* tetragonal Al5Rh4Nb [P4/mmm], Ta replacing Nb, 1 of 4 replaced: DFT (r2SCAN) density of states within about 0.4 eV of the Fermi level 0.322 states/eV per atom
* monoclinic AgNCO [P21/m], Ge replacing N, 1 of 8 replaced: HSE06+D3(BJ) calculated widest gap near the Fermi level 1.635 eV, calculated gap between filled and empty levels 1.297 eV, net spin moment of the cell 1 μB, largest spin moment on one atom 0.201 μB
* tetragonal In2PdRhLa [P4/nmm], (100) surface plane, 6.8 Å thick layer: hybrid DFT (HSE06) calculated band gap 0.00 eV
* rhombohedral Ni3IrSc2 [R-3m], neutral vacancy on the Ir sublattice, 24-atom supercell, referenced to the pure elements: rMS-RPBEl (remark: doubtful: it includes the strain energy of another functional's geometry) formation energy 3.17 eV
* monoclinic AlGaIrCa [C2/m], (001) surface plane, 14.2 Å thick layer: PET-OMAD-S (machine-learned potential) surface energy 1.01 J/m2
* orthorhombic GaAl7Ca2 [C222]: optB88-vdW (remark: doubtful: it includes the strain energy of another functional's geometry) formation energy -0.29 eV/atom
* rhombohedral Al7Mg2Ba3 [R-3m], Si replacing Al (6-fold site), 1 of 28 replaced: TM density of states within about 0.4 eV of the Fermi level 0.447 states/eV per atom
* A15 Mo3Ge [Pm-3n]: DFT (LDA) density of states within about 0.4 eV of the Fermi level 0.518 states/eV per atom